Computed values

We ran r2SCAN on the H–O exchange defect in monoclinic yttrium oxyhydroxide (charge: 0) (remark: ends as another defect, in which an exchanged atom lies far from the site that it was given) and found that its energy to exchange two nearby atoms is 5.22 eV.